First-principles data

r2SCAN predicts that Ta$_2$Ti$_3$C$_4$(0 0 1) (C2/m) (19.6 Å film) has a density of states within about 0.2 eV of the Fermi level of 0.417 states/eV per atom.
HSE06+D3(BJ) gives a two-dimensional crystal of Nb$_2$TiSnS$_8$ (C2) (2 layers) (remark: doubtful) a calculated smallest direct gap of 0.761 eV.
r2SCAN gives the point defect Ir$_{Cr}$ in C40 CrSi$_2$ (P6$_2$22) (1 in 9) a substitution energy of 1.8 eV.
r2SCAN gives Ga$_2$Mo$_3$VC$_2$(11-20) (P3m1) (4.5 Å film) a work function of 4.0 eV.
r2SCAN gives Ni$_2$PdCo$_3$(11-20) (P3m1) (7.6 Å film) a magnetic moment of 1.3 μB per atom.
MACE-MPA-0 (machine-learned potential) gives a neutral P-on-Ga antisite (site 2 of 5) in Ga5PAs2Sb2 (P1) (30-atom cell, from the pure elements) a formation energy of 1.8 eV.
PET-MAD-S 1.6 (machine-learned potential) gives the (11-20) surface of Mg2Ag3In (P-3m1) (9.4 Å film) a surface energy of 0.8 J/m².
PET-OMat-S (machine-learned potential) gives InAuNi$_2$(10-10) (P6mm) (14.6 Å film) a surface energy of 1.1 J/m².
r2SCAN predicts that a (110) film of Ta3Ag2 (about 7 Å thick, with Cd for the outermost Ag) has a density of states within about 0.2 eV of the Fermi level of 0.779 states/eV per atom.
r2SCAN+SOC predicts that the neutral point defect V$_{Sc}$ (next to 4 In and 8 Sc) in InZnSc$_6$ (P4/mmm) (32-atom cell, from the pure elements) (remark: doubtful: it includes the strain energy of another functional's geometry) has a formation energy of 1.4 eV.
r2SCAN predicts that the neutral point defect V$_{Sb}$ in Cu$_2$LaSb$_2$S$_2$O$_4$ (I4/mmm) (44-atom cell) has a density of states within about 0.4 eV of the Fermi level of 0.386 states/eV per atom.
PBEsol predicts that the point defect Bi$_{Si}$ in CuLa$_3$SiS$_7$ (P6$_3$) (1 in 4) has a substitution energy of 3.2 eV.